Calculated properties

WSi2 film grown by thermal ALD from successive WCl5, SiCl4 and H2 exposures, in that order, on Si-terminated tetragonal-phase WSi2(112), doses: 10 Pa for 2 s then 100 Pa for 10 s then 100 Pa for 10 s, with 5 s purges by a mean-field microkinetic model on RPBE//rev-vdW-DF2 (worse than guessing on published processes) (remark: this model missed its lab check; some by-products' volatility is assumed; saturation is unsure, as dense layers rebuild the surface; etching; that may be false, as this functional puts deposition too far uphill) => net Si deposition per ALD cycle at 400 °C -0.65 atoms/nm², net W deposition per ALD cycle at 400 °C -0.32 atoms/nm²
thermal ALD of TaSi2 on Si-terminated TaSi2(10-12) from Ta(CH3O)5, then SiH2I2, doses: 10 Pa for 2 s then 100 Pa for 10 s, with 5 s purges by a mean-field microkinetic model on rev-vdW-DF2 (worse than guessing on published processes) (remark: this model missed its lab check; growth from the precursor alone may be false; the model has no sink for the precursor's carbon, so any that stays limits growth; saturation is unsure, as dense layers rebuild the surface; no growth of TaSi2, with solid SiC favoured; that may be false, as this functional puts deposition too far uphill) => net Si deposition per ALD cycle at 100 °C 0.00 atoms/nm², net Ta deposition per ALD cycle at 100 °C 0.00 atoms/nm², net Si deposition per ALD cycle at 200 °C 0.00 atoms/nm², net Ta deposition per ALD cycle at 200 °C 0.00 atoms/nm², net Si deposition per ALD cycle at 300 °C 0.00 atoms/nm², net Ta deposition per ALD cycle at 300 °C 0.00 atoms/nm²
thermal ALD of TiSi2 on Si-terminated C54-TiSi2(111) from Ti(CH3)2Cp2, then SiH3Cl, doses: 10 Pa for 2 s then 100 Pa for 10 s, with 5 s purges by a mean-field microkinetic model on optB88-vdW//rev-vdW-DF2 (worse than guessing on published processes) (remark: this model missed its lab check; the model has no sink for the precursor's carbon, so any that stays limits growth; saturation is unsure, as dense layers rebuild the surface; no growth of TiSi2, with solid SiC favoured; that may be false, as this functional puts deposition too far uphill; not yet steady) => net Si deposition per ALD cycle at 400 °C 0.00 atoms/nm², net Ti deposition per ALD cycle at 400 °C 0.00 atoms/nm²
TiSi growth by thermal ALD from sequential pulses of TiI4 and SiH2I2 on Si-terminated TiSi(210) (indexed with b < c < a), doses: 10 Pa for 2 s then 100 Pa for 10 s, with 5 s purges by a mean-field microkinetic model on rev-vdW-DF2 (worse than guessing on published processes) (remark: this model missed its lab check; some by-products' volatility is assumed; no growth of TiSi; that may be false, as this functional puts deposition too far uphill) => net Si deposition per ALD cycle at 400 °C 0.00 atoms/nm², net Ti deposition per ALD cycle at 400 °C 0.00 atoms/nm²